DFT results

HfAl [Cmcm] (stoichiometric crystal) was studied in r2SCAN + transition-state theory with r2SCAN vibrations (remark: this method missed its lab check on diffusion in compounds; a lower path may exist), where its local Arrhenius slope at 300 °C, as an activation energy, of the net-transport (not tracer) diffusivity of Hf in the a direction equals 4.81 eV, its log10 D_Hf (cm²/s) at 100 °C, ∥ a, net transport, not tracer equals -64.8, its log10 D_Hf (cm²/s) at 300 °C, ∥ a, net transport, not tracer equals -42.1, its log10 D_Hf (cm²/s) at 400 °C, ∥ a, net transport, not tracer equals -35.8, its Arrhenius prefactor of the a-axis net-transport (non-tracer) diffusivity of Hf equals 1 cm²/s and its activation volume for net-transport (non-tracer) diffusion of Hf along the a axis equals 0.80 atomic volumes.
Within PBEsol + transition-state theory with r2SCAN vibrations, HfSi2 [Cmcm] (0.2 at.% excess Hf) (remark: the same calculation in r2SCAN missed its lab check on diffusion in compounds; a lower path may exist) is found to have a diffusion activation energy Q of Hf in the c direction at 300 °C (net atomic transport, not tracer) of 1.88 eV, a log10 of the mass-transport (non-tracer) diffusion coefficient of Hf along the c axis in cm²/s at 100 °C of -31.2, a log10 of the mass-transport (non-tracer) diffusion coefficient of Hf along the c axis in cm²/s at 300 °C of -22.3 and a log10 of the mass-transport (non-tracer) diffusion coefficient of Hf along the c axis in cm²/s at 400 °C of -19.9.